Calculated properties

Crystal & Functional & O adsorption energy at 1/4 ML [eV] & O adsorption energy from 1/4 to 1/2 ML [eV] & O adsorption energy from 1/2 to 1 ML [eV] & Change in work function at 1/4 ML [eV] & Upright O vibration at 1/4 ML [cm⁻¹] & Energy of swapping the top two layers under oxygen [eV/atom] \\
\hline
O* on strained Al(111) (ε = -1%) & the mean of r²SCAN and BEEF-vdW & -4.42 & -4.67 & -5.06 & -0.11 & 393 & 0.00 \\